DFT results

DD-r2SCAN predicts that v(O) in HfZrO₄ (Pc) (O site, 2 Hf + 1 Zr neighbours at a mean 2.11 Å, net moment 0 μB at charge +2 and 1 μB at charge +1) (remark: such values missed their lab check) has a vertical PL energy, conduction band electron captured by the defect at q = +2 of 1.02 eV and a vertical optical transition energy for electron ionization at q = +1 of 3.44 eV. HSE06 gives Pd on Ga's site in wurtzite GaN (P63mc) (net spin 2 μB at charge +1 and 3 μB at charge 0) (remark: such energies were too low in their lab check) a vertical PL energy, conduction band electron captured by the defect at q = +1 of 2.14 eV, a vertical optical transition energy for electron ionization at q = 0 of 3.11 eV, an Eem^vert (h⁺ capture, initial q = 0) of 0.10 eV and a vertical photoionisation energy for hole release from charge state +1 of 1.07 eV. HISS gives Ru on C's site in C (Fd-3m) (net spin 0 μB at charge 0 and 1 μB at charge -1) (remark: such values missed their lab check) a vertical PL energy, conduction band electron captured by the defect at q = 0 of 0.35 eV, a vertical optical transition energy for electron ionization at q = -1 of 1.06 eV, an Eem^vert (h⁺ capture, initial q = -1) of 4.96 eV and a vertical photoionisation energy for hole release from charge state 0 of 5.67 eV. HISS gives Cd(Si) in zinc-blende SiGe (F4̄3m) (chemically ordered alloy, total spin moment of 2 μ_B in the 0 charge state and 1 μ_B in the -1 charge state) (remark: the spin is unsure; such values missed their lab check) a vertical PL energy, conduction band electron captured by the defect at q = 0 of 0.79 eV, a vertical optical transition energy for electron ionization at q = -1 of 1.08 eV, an Eem^vert (h⁺ capture, initial q = -1) of 0.27 eV and a vertical photoionisation energy for hole release from charge state 0 of 0.56 eV. HISS gives interstitial Mo in monoclinic HfO2 (P21/c) (net spin 2 μB at charge +2 and 1 μB at charge +1, in a metastable form at charge +1) (remark: such values missed their lab check) a vertical PL energy, conduction band electron captured by the defect at q = +2 of 1.33 eV and a vertical optical transition energy for electron ionization at q = +1 of 3.22 eV. DD-r2SCAN predicts that Ni(Si) in c-Si (μ_tot(q = +1) = 1 μB, μ_tot(q = 0) = 0 μB) (remark: the spin is unsure; a lower electronic state was found; such values missed their lab check) has a vertical PL energy, conduction band electron captured by the defect at q = +1 of 0.84 eV, a vertical optical transition energy for electron ionization at q = 0 of 1.10 eV and a vertical photoionisation energy for hole release from charge state +1 of 0.31 eV. DD-r2SCAN predicts that B(Si) in 4H-SiC (h configuration on the Si sublattice, M(q = 0) = 1 μ_B, M(q = -1) = 0 μ_B) (remark: such values missed their lab check) has a vertical PL energy, conduction band electron captured by the defect at q = 0 of 1.76 eV and a vertical photoionisation energy for hole release from charge state 0 of 1.74 eV. HSE06 gives Y(Si) in β-Si₃N₄ (P6₃/m) (μ_tot(q = 0) = 1 μB, μ_tot(q = -1) = 0 μB) (remark: such energies were too low in their lab check) a vertical PL energy, conduction band electron captured by the defect at q = 0 of 4.31 eV and a vertical photoionisation energy for hole release from charge state 0 of 1.45 eV. DD-r2SCAN predicts that Hf on Si's site next to a vacancy of O in α-quartz SiO2 (P3221) (net spin 0 μB at charge +2 and 1 μB at charge +1, in a metastable form at charge +1) (remark: it has rearranged away from the named sites; one charge is never the lowest (negative U); an unsure charge correction; such values missed their lab check) has a vertical PL energy, conduction band electron captured by the defect at q = +2 of 1.97 eV, a vertical optical transition energy for electron ionization at q = +1 of 5.86 eV, an Eem^vert (h⁺ capture, initial q = +1) of 4.72 eV and a vertical photoionisation energy for hole release from charge state +2 of 8.61 eV. HISS gives a v(Ge)-N(Ge) pair in diamond-cubic Ge (Fd3̄m) (μ_tot(q = -2) = 1 μB, μ_tot(q = -3) = 0 μB) (remark: such values missed their lab check) a vertical PL energy, conduction band electron captured by the defect at q = -2 of 0.08 eV, a vertical optical transition energy for electron ionization at q = -3 of 0.34 eV, an Eem^vert (h⁺ capture, initial q = -3) of 0.72 eV and a vertical photoionisation energy for hole release from charge state -2 of 0.98 eV. r²SCAN predicts that Zr(La) in hexagonal La₂O₃ (P3̄m1) (μ_tot(q = 0) = 1 μB, μ_tot(q = -1) = 0 μB) (remark: the host also self-traps holes; such energies were too low in their lab check) has an Eem^vert (h⁺ capture, initial q = -1) of 3.33 eV. r²SCAN predicts that Rh on Zr's site in monoclinic ZrO2 (P21/c) (net spin 1 μB at charge -2 and 0 μB at charge -3) (remark: one charge is never the lowest (negative U); such energies were too low in their lab check) has a vertical PL energy, conduction band electron captured by the defect at q = -2 of 0.21 eV and a vertical optical transition energy for electron ionization at q = -3 of 1.82 eV. DD-r2SCAN gives Irᵢ in α-Al₂O₃ (spin-polarized, total moment 0 μB at charge state +3 and 1 μB at charge state +2, not the lowest-energy structure but a metastable one at charge state +2) (remark: the same atoms are lower as another defect; such values missed their lab check) a vertical PL energy, conduction band electron captured by the defect at q = +3 of 2.61 eV, a vertical optical transition energy for electron ionization at q = +2 of 6.57 eV, an Eem^vert (h⁺ capture, initial q = +2) of 3.58 eV and a vertical photoionisation energy for hole release from charge state +3 of 7.54 eV. HISS predicts that C(O) in β-Ga₂O₃ (O sublattice position coordinated by 3 Ga atoms, mean separation 1.91 Å, total spin magnetization 1 μB (charge state +3), 0 μB (charge state +2), metastable state of the +3 defect) (remark: it has rearranged away from the named sites; one charge is never the lowest (negative U); the host also self-traps holes; such values missed their lab check) has an Eem^vert (h⁺ capture, initial q = +2) of 0.80 eV and a vertical photoionisation energy for hole release from charge state +3 of 3.92 eV.